First-principles data

Task: estimate the HSE06, on the structure from r2SCANh result for GaNaTeO5 in C2/c.
Answer: electronic contribution to the relative permittivity at the HSE06 level 3.17

Q: What does HSE06, on the structure from r2SCAN give for BaNd2ZnO5 in I4/mcm?
A: The electronic contribution to the relative permittivity at the HSE06 level is 4.16.

Q: What does HSE06, on the structure from r2SCAN+rVV10 give for GaInS3 in Cmc2_1?
A: The electronic contribution to the relative permittivity at the HSE06 level is 5.71.

Q: What does HSE06, on the structure from r2SCAN give for SrGeO3 in Pm-3m?
A: The electronic contribution to the relative permittivity at the HSE06 level is 4.00.

Task: estimate the HSE06, on the structure from r2SCAN+rVV10 result for massicot (PbO).
Answer: electronic contribution to the relative permittivity at the HSE06 level 5.91

Q: What does HSE06, on the structure from r2SCAN give for GeNb2O6 in C2/c?
A: The electronic contribution to the relative permittivity at the HSE06 level is 5.51.

Q: What does HSE06, on the structure from r2SCAN+rVV10 give for Ge2TeS2 in Cc?
A: The electronic contribution to the relative permittivity at the HSE06 level is 6.00.

Q: What does HSE06, on the structure from r2SCAN+U give for Nb2CoMg2O8 in C2/c?
A: The electronic contribution to the relative permittivity at the HSE06 level is 4.14.

Q: What does HSE06, on the structure from r2SCAN give for SnAs4O12 in Pbcn?
A: The electronic contribution to the relative permittivity at the HSE06 level is 2.63.

Q: What does HSE06, on the structure from r2SCAN give for Zn7Ba2F18 in P-1?
A: The electronic contribution to the relative permittivity at the HSE06 level is 2.34.

Task: estimate the HSE06, on the structure from r2SCAN result for Nb2Sn3ZnO9 in Cm.
Answer: electronic contribution to the relative permittivity at the HSE06 level 5.17

Q: What does HSE06, on the structure from r2SCAN give for Al2CS in I-42d?
A: The electronic contribution to the relative permittivity at the HSE06 level is 5.87.

Q: What does HSE06, on the structure from r2SCAN give for La2Sr2O5 in Cmce?
A: The electronic contribution to the relative permittivity at the HSE06 level is 4.00.

Task: estimate the HSE06, on the structure from r2SCAN+rVV10 result for BaCdSe2 in Pnma.
Answer: electronic contribution to the relative permittivity at the HSE06 level 6.01

Q: What does HSE06, on the structure from r2SCAN give for Al2MgSiN4 in I-42m?
A: The electronic contribution to the relative permittivity at the HSE06 level is 4.15.

Task: estimate the HSE06, on the structure from r2SCAN result for Cu3AsS4 in Pmn21.
Answer: electronic contribution to the relative permittivity at the HSE06 level 8.80

Q: What does HSE06, on the structure from r2SCAN+U give for Sr2V3O9 in Cc?
A: The electronic contribution to the relative permittivity at the HSE06 level is 3.86.

Q: What does HSE06, on the structure from r2SCAN give for cristobalite-type BAsO4 in I-4?
A: The electronic contribution to the relative permittivity at the HSE06 level is 2.76.

Task: estimate the HSE06, on the structure from r2SCAN+rVV10 result for SrGe2O3 in Cmcm.
Answer: electronic contribution to the relative permittivity at the HSE06 level 4.13

Q: What does HSE06, on the structure from r2SCAN+U give for ferropseudobrookite (Ti2FeO5)?
A: The electronic contribution to the relative permittivity at the HSE06 level is 5.06.

Task: estimate the HSE06, on the structure from r2SCAN result for ordered Ge0.5Si0.5O2 in I-4.
Answer: electronic contribution to the relative permittivity at the HSE06 level 2.31

Q: What does HSE06, on the structure from r2SCANh give for ordered InAs0.25P0.75 in Amm2?
A: The electronic contribution to the relative permittivity at the HSE06 level is 9.64.

Q: What does HSE06, on the structure from r2SCAN+rVV10 give for AgBSe2 in I-42d?
A: The electronic contribution to the relative permittivity at the HSE06 level is 7.51.

Q: What does HSE06, on the structure from r2SCANh give for MgSiAsP in I2_12_12_1?
A: The electronic contribution to the relative permittivity at the HSE06 level is 7.95.